r2SCAN+rVV10 run on amorphous Y2Si2O7, reaction Y-O + HF → Y-F + H-O of one molecule with one Y-O bond, at one 2.26 Å bond picked for a low transition state and for a low product, with the attacked Y bonded to 8 O, and the leaving O to 1 Si and 2 Y at angles of 98° and 141° to the bond, in the product (remark: a learned potential made the glass; other bonds change too; the molecule falls apart with no barrier; the attacked bond doesn't fully break) finished: QTAIM charge of the attacked Y center = 2.34 e, net atomic charge of the leaving O from Bader analysis = -1.50 e, net atomic charge of the molecule's F from Bader analysis = -0.79 e, Bader charge on the transferred H atom = 0.67 e